Calculated properties

[DFT (r2SCAN)] Tl3Cu3Ta2S8 [C2]: electronic dielectric permittivity ε_el (r2SCAN meta-GGA) = 5.96
[DFT (r2SCAN)] MgHf3N4 [I4/mmm, No. 139]: volumetric mass density = 11.34 g cm⁻³, signed distance to the hull of all other phases (positive above) = 15 meV per atom, cohesive energy (E_coh) = 6.81 eV per atom, density of states at the Fermi level = 0.20 per eV per atom
[DFT (r2SCAN)] LaZn2 [Imma, No. 74]: phonon-limited resistivity at 300 K along the most conductive direction (r2SCAN) = 79.42 μΩ·cm, resistivity anisotropy ρ_max/ρ_min (r2SCAN) = 1.05, r2SCAN electron-phonon resistivity at 77 K in the Ziman approximation = 17.33 μΩ·cm, r2SCAN relative temperature coefficient of the electron-phonon resistivity, d(ln ρ)/dT, at 300 K = 0.343 % per K, r2SCAN Drude scattering time τ at 300 K = 4.4 fs, unscreened plasma frequency ω_p from the r²SCAN functional = 3.70 eV
[r²SCAN, from the optical spectrum] Ta3Te2 [I4/mmm]: ω_p,intra = 4.28 eV
[DFT (r2SCAN)] InSiO3 [P-31m, No. 162]: electronic dielectric permittivity ε_el (r2SCAN meta-GGA) = 3.48
[G₀W₀@r²SCAN] CaAl2P2 [P63/mmc]: minimum vertical band gap from one-shot GW with spin-orbit coupling = 2.72 eV, calculated G₀W₀+SOC gap difference E_g(direct) − E_g(fundamental) = 1.49 eV
[DFT (r2SCAN)] CaLaMgTaO6 [Pc]: r2SCAN-BTE κ_l ∥ a at 300 K = 3.56 W/m-K, lattice thermal conductivity along the b axis at 300 K (BTE, r2SCAN) = 2.98 W/m-K, r2SCAN BTE lattice thermal conductivity along c at 300 K = 3.44 W/m-K, phonon mean-free-path at a normalised accumulated thermal conductivity of 0.5 at 300 K (Peierls–Boltzmann equation, r²SCAN) = 46.2 nm, isotope-pure κ_ph at T = 300 K, averaged over directions (BTE, r2SCAN) = 3.38 W/m-K, four-phonon contribution to the total scattering rate of heat-carrying phonons at 300 K (BTE, r2SCAN) = 5.8 %
[r²SCAN+U] Bi2FeGaO6 [R3, No. 146] (remark: without LO-TO splitting): highest phonon wavenumber at q = 0 (without LO–TO splitting) = 675 cm^-1
[DFT (r2SCAN)] chalcopyrite CuAlS2 [I-42d]: LTC in the direction of easiest heat flow at 300 K from the phonon Boltzmann equation at the r2SCAN level = 7.13 W/m-K, relative increase in r²SCAN κ_lat at T = 300 K on removing phonon-isotope scattering = 0.36 %
[DFT (r2SCAN)] wurtzite cadmium oxide: net magnetization = 0.00 Bohr magnetons per atom
[DFT (r2SCAN)] LiNb2O5 [Cmcm, No. 63], (0 1 1) slab: surface formation energy = 0.96 J/m2
[DFT (r2SCAN)] Ca6MgAg2 [Immm, No. 71]: shear modulus = 11 GPa, E-modulus = 29 GPa
[r²SCAN+rVV10] CrReO4 [C2/m] (remark: only rough, in a semimetal): second-highest principal plasma energy divided by the highest = 0.87
[Boltzmann equation in r²SCAN] AgMg2InSe4 [Cm, No. 8]: off-diagonal share of the lattice thermal conductivity at 300 K from r2SCAN Boltzmann transport = 8.13 %, lattice thermal conductivity anisotropy ratio κ_max/κ_min at 300 K (BTE, r2SCAN) = 1.81, lowest directional κ_L at 300 K (r2SCAN, phonon BTE) = 0.94 W/m-K, mean fractional phonon linewidth ⟨Γ/ω⟩ at T = 300 K from r²SCAN = 3.9 %, mean κ_lat at T = 300 K obtained by solving the phonon Boltzmann equation with r2SCAN force constants = 1.27 W/m-K
[Boltzmann equation in PBEsol] double perovskite Ba2NiMoO6 [Fm-3m, No. 225], temperature: 300: average phonon linewidth-to-frequency ratio at 300 K from the Boltzmann transport equation with PBEsol = 1.70 %, relative contribution of phonon coherences to the lattice thermal conductivity at 300 K (BTE, PBEsol) = 5.14 %
[r²SCAN, with independent particles] Hf3Sn [Cmcm, No. 63]: film k at 365 nm = 2.46, film refractive index at 365 nm = 2.56
[r²SCAN+U] CuFe2V3O12 [P-1, No. 2]: volumetric mass density = 3.71 g cm⁻³, signed distance to the hull of all other phases (positive above) = 48 meV per atom
[DFT (r2SCAN)] RbRhPb4 [I4/mcm, No. 140]: volumetric mass density = 8.54 g cm⁻³, signed distance to the hull of all other phases (positive above) = 6 meV per atom, cohesive energy (E_coh) = 3.12 eV per atom, density of states at the Fermi level = 0.20 per eV per atom
[DFT (r2SCAN)] NaAgPdSe2 [Cmc2_1, No. 36]: volumetric mass density = 6.28 g cm⁻³, signed distance to the hull of all other phases (positive above) = 20 meV per atom, cohesive energy (E_coh) = 3.21 eV per atom
[DFT (r2SCAN)] Mg4TiN4 [Cmcm, No. 63], (1 1 0) slab: ionization energy = 3.55 eV
[DFT (r2SCAN)] GdAuTe2 [C2/m, No. 12]: shear modulus = 16 GPa, E-modulus = 42 GPa
[DFT (r2SCAN)] DyMn2Si2 [I4/mmm, No. 139]: bulk modulus = 131 GPa
[isotropic Eliashberg theory in PBEsol] ScTi4N5 [Immm]: superconducting transition temperature from isotropic Eliashberg theory = 5.7 K
[strained cells' levels (r²SCAN, without spin-orbit coupling)] Bi2Ge3O9 [P63/m]: deformation potential E_def of the valence band = 2.6 eV